First-principles data

Calculations on a selenium-on-oxygen substitution in trigonal YOF with DD-RSH-CAM yield a distance from the Se atom to its nearest neighbour, Y (charge -1) of 2.59 Å, a displacement of the Se atom from the lattice site (charge -1) of 0.49 Å, a distance from the Se atom to its nearest neighbour, Y (charge -2) of 2.60 Å, a displacement of the Se atom from the lattice site (charge -2) of 0.50 Å, a distance from the Se atom to its nearest neighbour, Y (charge -3) of 2.62 Å and a displacement of the Se atom from the lattice site (charge -3) of 0.51 Å.